Compound	Case	Theory	Remark	ETS − EIS, with the adsorbed reactant as initial state [eV]
dissociation of adsorbed Mo(C6H6)2 to adsorbed Mo(C6H6) and C6H6 on the Mo(321) surface with NH preadsorbed at a coverage of 10.8 nm⁻²	1.67 nm² cell	rev-vdW-DF2	this method missed its lab check on clean surfaces' barriers; an adsorbed state may be short-lived; it may split as it lands; a lower path may have been missed	1.11
elementary step Ru(CO)5* → Ru(CO)4* + CO* on Ru(0001) in the presence of 7.5 preadsorbed CO per nm²	1.59 nm² cell	optB88-vdW//rev-vdW-DF2	the same calculation in rev-vdW-DF2 missed its lab check on clean surfaces' barriers; a ligand is bound by another atom than usual; an adsorbed state may be short-lived; the saddle has no imaginary mode on a rigid slab	0.29